Crystal  Case  Functional  Remark  Fermi level above the amorphous Y₂O₃ VBM at which charge states +2 and 0 have equal formation energy [eV]
vacant O site near the boundary between non-crystalline Y₂O₃ and non-crystalline SiO₂  interface 1, depth 2.7 Å into a-Y₂O₃, 4 yttrium neighbors  TASK  one site in one model; the defect moves or rebonds away from this site; a lower structure may be missing; the same calculation in HSE06 missed its lab check  3.85